First-principles data

r²SCAN run on wurtzite GaN, substitutional manganese impurity at the gallium site complexed with a substitutional boron impurity at the gallium site, charge +1, C1 symmetry, local vibrational mode: the 8th highest of 10, in a phonon gap finished: squared amplitude of the normalized mass-weighted eigenvector on a N atom close to the defect = 0.03